First-principles data

- TS1 for Si-O cleavage of SiF₃-OSi(OH)₃ (SiO₂ cluster model) by aqueous F⁻, 6 further explicit waters, etchant at 1 mol/L, associative path; at this point: Si-F forms: B3LYP-D4/C-PCM Si-O distance (bond to the leaving group) 1.580 Å, magnitude of the imaginary frequency 67 cm-1, Si-F distance (forming bond) 2.395 Å, angle between the forming bond and the bond to the leaving group 82 degrees
- monoclinic P21/c Hf₀.₅Zr₀.₅O₂ with 6.25% cation-site Ca doping and 3.12% of O sites vacant for charge compensation, clamped to the polar phase's (001) plane at 0% biaxial strain, in its own lowest orientation, one quasi-random Hf15Zr15Ca2O62 cell: DFT-PBEsol (remark: not checked against measurements) energy relative to the polar Pca21 film -35.3 meV per formula unit
- triniobium aluminide (Nb₃Al) (Pm-3n), site-exchange disorder, long-range order parameter 0.00, where 1 is ordered and 0 random, atoms at rest, averaged over directions: LDA + Kubo-Greenwood on PBEsol geometries (remark: not checked against measurements) residual resistivity 108 μΩ cm
- gaseous PtF(acac)⁻, anion of: (acetylacetonato)fluoroplatinum: ωB97M-V//ωB97X-D3(BJ) ground-state spin multiplicity 2
- ordered Hf₀.₅Zr₀.₅O₂ (Pc), C_O-Ga_Hf associate, polar orthorhombic phase, Hf and Zr in alternate (001) planes, charge 0, spin 1/2, on the O site with 2 Hf and 1 Zr at a mean 2.11 Å, about C1 symmetry, nucleus: Hf with 7 O at 2.09 to 2.29 Å, 3.06 Å from the atom with the most spin: PBEsol on HSE06 geometries (remark: this charge is never the stable one) net spin on the atom (in its Voronoi cell) 0.010 electrons
- α-Al₂O₃(0001) bearing 15.3 bridging OH per nm² (hydroxylated), reaction O-H* + Zr(OMe)4 → O-Zr(OMe)3* + MeOH (first ligand exchange), 1.37 nm² cell: HSE06-D3(BJ)//r²SCAN+rVV10 calculated gap of the thin slab with its surface states (before the step) 5.65 eV, highest occupied level of the slab (before the step, relative to vacuum) -6.32 eV, lowest unoccupied level of the slab (before the step, relative to vacuum) -0.67 eV, calculated gap of the thin slab with its surface states (at the transition state) 5.59 eV, calculated gap of the thin slab with its surface states (after the step, with any gaseous product gone) 5.82 eV, highest occupied level of the slab (after the step, with any gaseous product gone, relative to vacuum) -6.76 eV
- the reaction HCOOH* → CHOH* + O* on Rh(111) precovered with 1.3 (Cp) per nm², 1.57 nm² cell: r²SCAN+rVV10//rev-vdW-DF2 (remark: not checked against measurements; the slab's lower magnetic state isn't used) reaction energy (each species adsorbed separately) 0.07 eV
- diamond cubic silicon (Fd-3m), Sb_Si-Siᵢ associate, in its lowest form at each charge: DFT-r2SCAN relaxation volume (charge 0) 24.5 Å³, slope of the formation energy with tensile biaxial strain in the (001) plane (charge 0, minimum over orientations) -301 meV/%, slope of the formation energy with tensile biaxial strain in the (001) plane (charge 0, maximum over orientations) 40 meV/%, slope of the formation energy with tensile strain under uniaxial stress along [110] (charge 0, minimum over orientations) -183 meV/%, slope of the formation energy with tensile strain under uniaxial stress along [110] (charge 0, maximum over orientations) 25 meV/%
- amorphous In-Ga oxide (In:Ga = 1:5), O atom (neighbours Ga at 1.84 Å (which has 4 O), In at 2.10 Å (6 O), In at 2.17 Å (5 O)), defect-free, quenched sample 5, 1 eV broadening, energy scale calibrated to ZnO's measured peak: r²SCAN with a full core hole (remark: such values missed their lab check; a learned potential made the glass) onset of the O K-edge absorption (where the cross-section reaches 0.25 Mb) 531.78 eV, centroid of the O K-edge absorption (over 528 to 548 eV) 538.48 eV, peak energy of the O K-edge absorption (1st of 4 peaks) 533.1 eV, peak energy of the O K-edge absorption (2nd of 4 peaks) 535.5 eV, peak energy of the O K-edge absorption (3rd of 4 peaks) 538.1 eV, peak energy of the O K-edge absorption (4th of 4 peaks) 544.1 eV
- aluminum arsenide (AlAs) (F-43m), As_Al at the As core of the perfect 60° dislocation, Burgers vector 1/2⟨110⟩, line along ⟨110⟩, glide plane (111), core structure: glide set, with a 5/7 ring and a single period, one defect per 16.1 Å of line: HSE06 on r²SCAN geometries (remark: the same calculation in r2SCAN missed its lab check in Si; includes the potential of a charged line, which depends on the cell) binding energy to the dislocation (positive if they attract, Fermi level 0.65 eV above the valence band) 1.14 eV, binding energy to the dislocation (positive if they attract, Fermi level 1.65 eV above the valence band) 0.87 eV
- aqueous-phase scission of the tantalum–oxygen bond in TaO(OH)₂-OTaO(OH)₂ (a molecular model for Ta₂O₅) by HF, 2 further explicit waters, etchant at 1 mol/L, a path on which the metal first binds the new group: PBE0-D3(BJ)/SMD//B3LYP-D4 (remark: this method missed its lab check; includes the metal's uptake of water; the metal may hold too few waters; forms with a further bridge, which can be much lower, were left out) Gibbs energy of the reactant complex relative to the separated reactants (25 °C) -27.7 kJ/mol, Gibbs energy of the intermediate relative to the separated reactants (with the bond whole and a new group other than water on the metal, 25 °C) -77.9 kJ/mol, Gibbs energy of the product complex relative to the separated reactants (25 °C) -40.8 kJ/mol
- amorphous indium gallium zinc oxide with an atomic ratio of In:Ga:Zn = 4:1:1, O atom (bonded to 4 In; 3.79 Å from the defect) at interstitial H (charge -1; as a hydroxyl; nearest metals In at 2.6 Å, In at 2.6 Å, In at 2.7 Å, Ga at 3.1 Å and In at 3.1 Å): LAK on r²SCAN geometries (remark: such values missed their lab check; a learned potential made the glass; metals trap two of the electrons, and in HSE06 such forms are almost never as stable as charge +1; includes a lasting rearrangement of the glass) quadrupole coupling C_Q of ¹⁷O 1.12 MHz
- β-Si3N4(0001) with 6.0 Si-H and 6.0 NH per nm², etch step (*N)2(*NH)SiH + HF(g) + NH3(g) → (*N)(*NH)SiHF + *NH + NH3(g) (HF breaking the Si-N back bond (to *N), with NH3 as the proton's relay), 1.50 nm² cell: r²SCAN+rVV10 calculated gap of the thin slab with its surface states (before the step) 4.52 eV, calculated gap of the thin slab with its surface states (after the step, with any gaseous product gone) 4.56 eV
- decomposition of adsorbed Hf(CH₃) to adsorbed Hf(CH₂) and adsorbed H on silicon-terminated HfSi(210) (indexed with b < c < a): harmonic transition-state theory on optB88-vdW//rev-vdW-DF2 (remark: the same calculation in rev-vdW-DF2 missed its lab check on barriers) log10 of the forward rate constant in s⁻¹ (200 °C) 3.1, log10 of the forward rate constant in s⁻¹ (300 °C) 4.8, log10 of the forward rate constant in s⁻¹ (400 °C) 6.0, log10 of the backward rate constant in s⁻¹ (300 °C, per site at unit coverages) 7.9
- bare Al(111), ordered monolayer of the sulfonic acid C6H6O3S (R-SO3H → RSO3* + ½ H2, R = phenyl), 3.63 molecules per nm², 1 per cell: optB88-vdW on rev-vdW-DF2 geometries (remark: not checked against measurements; a thicker slab binds a little more weakly) reaction energy per molecule (from the uncoated surface and the gas, negative if favourable) -2.52 eV
- alpha-beryllium oxide, V_O center, net spin 0 μB at charge +2 and 1 μB at charge +1: DFT-HSE06 mass-weighted displacement ΔQ between the charge states (+2/+1) 1.84 amu^½ Å, largest displacement of an atom between the charge states (+2/+1) 0.38 Å